4H-silicon carbide, manganese substitutional on carbon, 4H polytype, quasi-cubic (k) C site, charge +1, 2 unpaired electrons, Mn relaxed off the site, like an interstitial beside a vacancy by DFT (PBEsol) (remark: from a small supercell, whose images affect the defect strongly) -> on-site force constant of Mn (softest direction) 8.0 eV/Å², on-site force constant of Mn (intermediate direction) 23.7 eV/Å², on-site force constant of Mn (stiffest direction) 23.9 eV/Å²
indium gallium zinc oxide (R3m), manganese substitutional on zinc, ordered model, charge +3, 2 unpaired electrons by DFT (PBEsol) (remark: its small supercell probably lowers the symmetry) -> on-site force constant of Mn (softest direction) 23.5 eV/Å², on-site force constant of Mn (intermediate direction) 41.5 eV/Å², on-site force constant of Mn (stiffest direction) 41.8 eV/Å²